r²SCAN-L run on ordered Si0.5Ge0.5 (space group P-4m2, No. 115), ε_biax = +1.5% in the (100) plane finished: median energy of the optical transitions = 3.668 eV, energy relative to the unstrained cell = 5.722 meV/atom, mean in-plane stress, positive in tension = 2.919 GPa
TPSS run on Cd4Hf3O12Sn (space group P-1, No. 2), [001] axis strained uniaxially by +3% finished: median energy of the optical transitions = 7.502 eV
DFT-PBEsol run on CdLa2O4 (space group Cmce, No. 64), same cell size and shape as La2CuO4 finished: median energy of the optical transitions = 8.010 eV
r²SCAN+D3(BJ) run on N (space group C2221), at 1.5 GPa finished: median energy of the optical transitions = 11.47 eV
DFT-PBEsol run on ordered Mg0.8Hg0.2Se (space group R-3m, No. 166) finished: median energy of the optical transitions = 4.619 eV
HSE06+BSE run on CdPbSe2 (space group Pmc21, No. 26) finished: median energy of the optical transitions = 4.039 eV
DFT-PBEsol run on AsMgP (space group C222, No. 21), +2.25% shear, axes [001] and [010] finished: median energy of the optical transitions = 3.650 eV, energy relative to the unstrained cell = 0.918 meV/atom, shear stress = 0.584 GPa
rev-vdW-DF2 run on Cu2MoSe4 (space group I-42m, No. 121), +1.2% shear, axes [100] and [001] finished: median energy of the optical transitions = 3.027 eV, energy relative to the unstrained cell = 0.133 meV/atom, shear stress = 0.141 GPa
DFT-PBEsol run on CaIrO3-type GeMgO3, ε_biax = +2% in the (100) plane finished: median energy of the optical transitions = 9.782 eV, energy relative to the unstrained cell = 9.435 meV/atom, mean in-plane stress, positive in tension = 8.183 GPa
TASK run on BeHg3SeTe3 (space group Amm2, No. 38), 1 GPa finished: median energy of the optical transitions = 3.759 eV
r²SCAN0 run on Cu2InAlSe4 (space group Fmm2) finished: median energy of the optical transitions = 6.771 eV
rev-vdW-DF2 run on SO2 (space group Aea2) finished: median energy of the optical transitions = 8.477 eV
TASK run on Ag4C4N4STe3 (space group Pm, No. 6), ε_biax = +4.5% in the (001) plane finished: median energy of the optical transitions = 6.536 eV
DFT (r2SCAN) run on AlCuGa4Te8 (space group P-42m, No. 111), [001] axis strained uniaxially by +1.5% finished: median energy of the optical transitions = 3.888 eV, energy relative to the unstrained cell = 0.836 meV/atom, uniaxial stress, positive in tension = 0.598 GPa
SCAN run on hexagonal Si2W finished: median energy of the optical transitions = 3.505 eV
DFT (r2SCAN) run on Ba2CdF2Se2 (space group P-4m2, No. 115) finished: median energy of the optical transitions = 6.063 eV
G0W0+BSE run on OSr2Te (space group P4/nmm, No. 129), 8 GPa finished: median energy of the optical transitions = 6.055 eV
HSE06+BSE run on BiKO6Sn2 (space group R3, No. 146), same cell size and shape as KBiTi2O6 finished: median energy of the optical transitions = 7.492 eV
rev-vdW-DF2 run on AlGa3SSe3 (space group P3m1, No. 156), 3 GPa finished: median energy of the optical transitions = 4.726 eV
HSE06+BSE run on H5InMg (space group Immm, No. 71) finished: median energy of the optical transitions = 4.952 eV
TASK run on P2SiZn (space group Pna21, No. 33), [100] axis strained uniaxially by +1.5% finished: median energy of the optical transitions = 5.471 eV
HSE06+BSE run on beta-PbO (space group Pbcm) finished: median energy of the optical transitions = 4.606 eV
DFT-PBEsol run on barite-type BaCrO4 finished: median energy of the optical transitions = 6.311 eV
DFT-PBEsol run on LuAlB2O6 (space group R-3), +2.4% biaxial strain in the (0001) plane finished: median energy of the optical transitions = 10.93 eV, energy relative to the unstrained cell = 13.22 meV/atom, mean in-plane stress, positive in tension = 9.462 GPa
HSE06+BSE run on BaHMgN (space group P63mc, No. 186) finished: median energy of the optical transitions = 4.714 eV
DFT (r2SCAN) run on BCaF5 (space group Pmn21, No. 31) finished: median energy of the optical transitions = 18.02 eV
OFR2 run on CaHfO6Pb2 (space group F-43m, No. 216) finished: median energy of the optical transitions = 6.156 eV
rSCAN run on LiNaRaSe4Sn (space group I-4, No. 82) finished: median energy of the optical transitions = 5.687 eV
DFT-PBEsol run on HfMo4O16Zr (space group C2, No. 5) finished: median energy of the optical transitions = 6.384 eV
DFT (r2SCAN) run on PbGe3Te4 (space group R3m), at 1 GPa finished: median energy of the optical transitions = 2.219 eV
G0W0+BSE run on Kr (space group Fm-3m, No. 225) finished: median energy of the optical transitions = 13.47 eV
r²SCAN+D3(BJ) run on S4SeTi (space group P2/m, No. 10), -3.6% biaxial strain parallel to (100), zero out-of-plane strain finished: median energy of the optical transitions = 2.569 eV, energy relative to the unstrained cell = 33.08 meV/atom, mean in-plane stress, positive in tension = -7.597 GPa